Compound, Space group, Functional, Result
ZnCd4Te5 (11-26) surface, "R3m, rhombohedral", r²SCAN+rVV10, surface energy 0.51 J/m^2
GaNaRb2F6, "Fm-3m, cubic", AFQMC on cohesion (with the RPA's size correction), AFQMC atomization energy per atom 4.174 eV per atom; proportion of the cohesion energy arising from correlation effects 29 %